We ran r2SCAN meta-GGA on Pca2₁ HfO2 with Zr on 25% of cation sites, the dopants filling neighbouring cation planes one after another along a (shift-across path via Pbcm (O crosses the cation planes), homogeneous reversal, Hf24Zr8O64 cell, zero stress) (remark: the same calculation in r2SCAN+rVV10 missed its lab check; real films switch at far lower fields) and found that its intrinsic coercive field from max. dE/dP along the path, forward switching is 17.3 MV/cm and its intrinsic E_c from the steepest slope of the path (backward) is 17.4 MV/cm.
When Pca2₁ HfO2 with 6.25% Ce on the cation sites ((001) epitaxial film, biaxial strain of 0%, alloy modelled by one Hf30Ce2O64 SQS, spatially uniform switching where the spacer layers turn polar and the polar layers turn into spacers) is calculated with GGA-PBEsol (remark: the same calculation in r2SCAN+rVV10 missed its lab check; real films switch at far lower fields), the intrinsic coercive field from max. dE/dP along the path, forward switching is 15.9 MV/cm and the intrinsic E_c from the steepest slope of the path (backward) is 15.8 MV/cm.
We ran GGA-PBEsol on wurtzite AlN:Hf with 6.25% cation-site substitution and 2.08% of cation sites vacant for charge compensation (zero stress, single Al44Hf3N48 SQS, homogeneous polarization switching via the nonpolar h-BN-like phase) (remark: the same calculation in r2SCAN+rVV10 missed its lab check; real films switch at far lower fields) and found that its intrinsic coercive field from max. dE/dP along the path, forward switching is 20.0 MV/cm and its intrinsic E_c from the steepest slope of the path (backward) is 20.0 MV/cm.
When HfO2 in the polar orthorhombic Pca2_1 structure with Y replacing 6.25% of the cations and O vacancies on 1.56% (compensating) and 1.56% (uncompensated) of the O sites (stress-free, single Hf30Y2O62 special quasirandom structure, collective polarization reversal through the Pbcm intermediate with oxygen crossing the cation planes) is calculated with r²SCAN+rVV10 (remark: this method missed its lab check; real films switch at far lower fields), the intrinsic coercive field from max. dE/dP along the path, forward switching is 18.6 MV/cm and the intrinsic E_c from the steepest slope of the path (backward) is 17.1 MV/cm.
We ran GGA-PBEsol on cation-codoped polar orthorhombic HfO2 containing La (6.25% of cation sites) and W (3.12% of cation sites) (stress-free boundary conditions, one quasirandom Hf29La2WO64 simulation cell, whole-cell polarization switching that swaps polar and spacer layers) (remark: the same calculation in r2SCAN+rVV10 missed its lab check; another path to the same state is lower; real films switch at far lower fields) and found that its intrinsic coercive field from max. dE/dP along the path, forward switching is 11.2 MV/cm and its intrinsic E_c from the steepest slope of the path (backward) is 12.3 MV/cm.
When polar orthorhombic (Pca21) ZrO2 with Mg on 3.12% of the cation sites and compensating vacancies on 1.56% of the O sites ((111) film at +2% biaxial strain, one quasi-random Zr31MgO63 cell, uniform polarization reversal through the tetragonal structure) is calculated with GGA-PBEsol (remark: the same calculation in r2SCAN+rVV10 missed its lab check; real films switch at far lower fields), the intrinsic coercive field from max. dE/dP along the path, forward switching is 6.4 MV/cm and the intrinsic E_c from the steepest slope of the path (backward) is 3.8 MV/cm.
When polar o-ZrO2 with 6.25% of the cations replaced by Ni and 3.12% of the O sites left vacant as compensation (unstressed, one Zr30Ni2O62 SQS, uniform polarization inversion, polar → tetragonal → reversed polar) is calculated with r²SCAN+rVV10 (remark: this method missed its lab check; real films switch at far lower fields), the intrinsic coercive field from max. dE/dP along the path, forward switching is 6.6 MV/cm and the intrinsic E_c from the steepest slope of the path (backward) is 6.2 MV/cm.
We ran GGA-PBEsol on ytterbium-doped wurtzite GaN (8.33% of cation sites) (zero stress, single Ga44Yb4N48 SQS, homogeneous polarization switching via the nonpolar h-BN-like phase) (remark: the same calculation in r2SCAN+rVV10 missed its lab check; real films switch at far lower fields) and found that its intrinsic coercive field from max. dE/dP along the path, forward switching is 34.4 MV/cm and its intrinsic E_c from the steepest slope of the path (backward) is 34.3 MV/cm.
When polar orthorhombic (Pca21) Hf0.5Zr0.5O2 with Y on 6.25% of the cation sites and compensating vacancies on 1.56% of the O sites ((001) film at -3% biaxial strain, one quasi-random Hf15Zr15Y2O63 cell, uniform polarization reversal through the tetragonal structure) is calculated with DFT-LDA (remark: the same calculation in r2SCAN+rVV10 missed its lab check; real films switch at far lower fields), the intrinsic coercive field from max. dE/dP along the path, forward switching is 9.1 MV/cm and the intrinsic E_c from the steepest slope of the path (backward) is 8.2 MV/cm.
We ran GGA-PBEsol on polar o-HfO2 with 9.38% of the cations replaced by Cd and 4.69% of the O sites left vacant as compensation (stress-free, single Hf29Cd3O61 special quasirandom structure, collective polarization reversal through the Pbcm intermediate with oxygen crossing the cation planes) (remark: the same calculation in r2SCAN+rVV10 missed its lab check; includes an atom's hop to another site; real films switch at far lower fields) and found that its intrinsic coercive field from max. dE/dP along the path, forward switching is 18.7 MV/cm and its intrinsic E_c from the steepest slope of the path (backward) is 19.5 MV/cm.
When polar o-HfO2 with 6.25% of the cations replaced by Sc and 1.56% of the O sites left vacant as compensation (stress-free boundary conditions, one quasirandom Hf30Sc2O63 simulation cell, whole-cell polarization switching that swaps polar and spacer layers) is calculated with r²SCAN+rVV10 (remark: this method missed its lab check; another path to the same state is lower; real films switch at far lower fields), the intrinsic coercive field from max. dE/dP along the path, forward switching is 18.0 MV/cm and the intrinsic E_c from the steepest slope of the path (backward) is 16.5 MV/cm.
We ran GGA-PBEsol on (Ca, Ta)-codoped w-AlN with Ca on 4.17% and Ta on 2.08% of cation sites (zero stress, single Al45Ca2TaN48 SQS, homogeneous polarization switching via the nonpolar h-BN-like phase) (remark: the same calculation in r2SCAN+rVV10 missed its lab check; real films switch at far lower fields) and found that its intrinsic coercive field from max. dE/dP along the path, forward switching is 23.9 MV/cm and its intrinsic E_c from the steepest slope of the path (backward) is 23.9 MV/cm.